1. Pd2GeSi (P21/m), (010) surface, 5.2 Å film: GGA-PBE (remark: doubtful: it includes the strain energy of another functional's geometry) surface energy σ 1.3 J m-2
2. WMo2 (P-3m1), Cr substituting for W, 25% Cr: GGA-PBEsol DOS within ~0.4 eV of E_F 0.672 states/eV per atom
3. TiSnO4 (I-4m2): HSE03 theoretical bandgap energy 3.8 eV
4. Fe, (0001) film, about 10 Å thick, with Co for the outermost Fe: r²SCAN theoretical bandgap energy 0.0 eV
5. CaLi2 (I4/mmm, #139), (100) surface plane, film 13.3 angstroms in thickness: GGA-PBEsol average nearest-neighbor distance 3.165 Å, slab thickness between the outermost nuclei 11.72 Å, shortest interatomic distance 2.997 Å
6. Ge6S5Se7 (P1, #1): LDA (remark: doubtful: it includes the strain energy of another functional's geometry) ΔE_mix vs. Fdd2 GeSe2 and Fdd2 GeS2 -0.700 meV/atom
7. As2In5P2Sb (I-4m2, #119): GGA-PBEsol (remark: doubtful) elastic tensor component C44 34.20 GPa, Poisson's ratio ν_H in the Hill approximation 0.301, hardness (Vickers, empirical estimate) 3.888 GPa, longitudinal acoustic velocity (polycrystalline average) 4.121 km/s, aggregate shear-wave velocity V_S 2.197 km/s, Debye temperature derived from elastic moduli 239.9 K
8. Al3Ti (Cmmm, #65), neutral antisite Al on the Ti sublattice (Al_Ti), 36-atom supercell, Ti-rich conditions: PET-OMat-S (machine-learned potential) E_f 1.4 eV
9. C2SiW (R3m, #160), (11-20) surface plane, film 4.7 angstroms in thickness: GGA-PBEsol work function 4.8 eV
10. Pb2SSe (Pmmn, #59), (100) surface plane, film 8.6 angstroms in thickness: GGA-PBE EA 3.4 eV
11. AgCuIn2S4 (I-4), (100) surface, 14.0 Å film: PBE+D3(BJ) (remark: doubtful: it includes the strain energy of another functional's geometry) surface energy σ 1.0 J m-2
12. CoNi2PtSi4 (Pm, #6), Ga substitutional on Si (Ga_Si) (site 2 of 4), doped with 25% gallium: r²SCAN lattice parameter along the a axis 5.230 Å, lattice parameter b 3.340 Å, c 5.937 Å, average bond length at the dopant site (8 nearest neighbors) 2.504 Å, volumetric strain based on volume per atom 2.772 %
13. HgMgTe3Zn (P3m1, #156): GGA-PBE hole effective mass (harmonic mean over directions) 0.164 m_0
14. Ge7Si3 (Cm), neutral Li interstitial, 30-atom cell, Ge-rich: GGA-PBEsol E_f 0.2 eV
15. strontianite (CO3Sr) (Pnma, #62), (010) surface plane, film 10.3 angstroms in thickness: PBE+D3 IP 6.0 eV
16. Hg2ZnTe3 (Imm2), (010) surface, 6.7 Å film: LDA surface energy σ 0.3 J m-2